We ran r2SCAN+rVV10 on Ba2InSbSe5 (Cmc21) (remark: has imaginary modes) and found that its most imaginary phonon frequency is -39 cm-1 and its highest phonon frequency is 237 cm-1.
We ran r2SCAN on SrMgGe (P4/nmm) and found that its mean phonon frequency is 151 cm-1, its Debye temperature of the mean phonon frequency is 290 K, its widest phonon gap is 15 cm-1, its zero point energy is 28.1 meV/atom and its isochoric specific heat at 298 K is 0.385 J/(g K).
We ran HSE06+SOC on electrons in HfZnPN (R-3m) and found that its Seebeck coefficient at 600 K (doping 1e+18 per cm³) is -639 μV/K, its Seebeck coefficient at 600 K (doping 1e+19 per cm³) is -446 μV/K, its Seebeck coefficient at 600 K (doping 1e+20 per cm³) is -250 μV/K and its Seebeck coefficient at 600 K (doping 1e+21 per cm³) is -73 μV/K.
When Cs2Sn(IO3)6 (R-3) is calculated with r2SCAN, the rms displacement at 298 K (Cs, c) is 0.117 Å, the rms displacement at 298 K (Cs, perpendicular to c) is 0.130 Å, the rms displacement at 298 K (Sn, c) is 0.096 Å, the rms displacement at 298 K (Sn, perpendicular to c) is 0.092 Å, the rms displacement at 298 K (I, c) is 0.107 Å and the rms displacement at 298 K (I, perpendicular to c) is 0.099 Å.
We ran r2SCAN+rVV10 on In2ZrS3 (P21/m) and found that its mean on site force constant (In) is 33 N/m, its mean on site force constant (Zr) is 157 N/m and its mean on site force constant (S) is 102 N/m.
We ran r2SCAN on IrSi3As2 (P1) (at 600 K) and found that its median free path (heat carriers) is 68 nm, its median speed (heat carriers) is 3.0 km/s and its median lifetime (heat carriers) is 20 ps.
When AgCuHgSnTe4 (I-4) (temperature: 300 K) is calculated with r2SCAN+rVV10, the frequency below which heat is carried (50%) is 16 cm-1 and the frequency below which heat is carried (90%) is 59 cm-1.
We ran r2SCAN+rVV10 on RbInTe2 (I4/mcm) (temperature: 300 K) and found that its lattice thermal conductivity (a) is 1.0 W/(m K), its lattice thermal conductivity (b) is 1.0 W/(m K) and its lattice thermal conductivity (c) is 2.4 W/(m K).
When NbIrS4 (Pmn21) is calculated with r2SCAN+rVV10, the vibrational free energy (50 K) is 47 meV/atom, the vibrational free energy (100 K) is 45 meV/atom, the vibrational free energy (200 K) is 33 meV/atom, the vibrational free energy (298 K) is 13 meV/atom, the vibrational free energy (600 K) is -92 meV/atom and the vibrational free energy (1000 K) is -288 meV/atom.
When rock salt HoBi is calculated with HSE06, the undoped conductivity over relaxation time (300 K) is 120 ×10¹⁸ per Ω m s, the undoped conductivity over relaxation time (600 K) is 120 ×10¹⁸ per Ω m s and the undoped conductivity over relaxation time (900 K) is 120 ×10¹⁸ per Ω m s.
As measured, Li2EuGeS4 (I-42m) has a density of 3.694 g/cm³ (tetragonal, 173 K, calculated from X-ray cell). When Li2EuGeS4 (I-42m) is calculated with r2SCAN, the energy above hull is 0.0 meV/atom, the cohesive energy is 4.04 eV/atom and the density is 3.70 g/cm³.
We ran r2SCAN+rVV10 on NbS2Cl2 (C2/m) and found that its energy of formation is -1.28 eV per atom.
When La2OTe2 (Ibam) is calculated with r2SCAN+SOC (remark: The undoped crystal's own electrons and holes change the coefficient by 10 μV/K or more up to 10¹⁸ per cm³ at 600 K and up to 10¹⁹ at 900 K, and the second set's often at heavier doping and lower temperature too. Those values, of which some even have their sign reversed, hang on the gap, and on giving electrons and holes the same relaxation time. r2SCAN usually makes a gap too narrow. HSE06 gives these bands a gap of 0.59 eV), the undoped conductivity over relaxation time (c, 300 K) is 0.0010 ×10¹⁸ per Ω m s, the undoped conductivity over relaxation time (c, 600 K) is 0.11 ×10¹⁸ per Ω m s and the undoped conductivity over relaxation time (c, 900 K) is 0.66 ×10¹⁸ per Ω m s.
We ran r2SCAN+SOC on Ca4AsNSe (I4mm) and found that its undoped Seebeck coefficient with scattering by density of states (600 K) is -700 μV/K and its undoped Seebeck coefficient with scattering by density of states (900 K) is -541 μV/K.
We ran r2SCAN on NaCa2Al2(PO4)2(OH)F4·2H2O (P21/m) and found that its mean phonon frequency (Na) is 207 cm-1, its mean phonon frequency (Ca) is 215 cm-1, its mean phonon frequency (Al) is 438 cm-1, its mean phonon frequency (H) is 1687 cm-1, its mean phonon frequency (P) is 648 cm-1 and its mean phonon frequency (O) is 510 cm-1.
When LaBiS3 (P21/m) is calculated with HSE06+SOC, the undoped Seebeck coefficient with scattering by density of states (900 K) is -616 μV/K.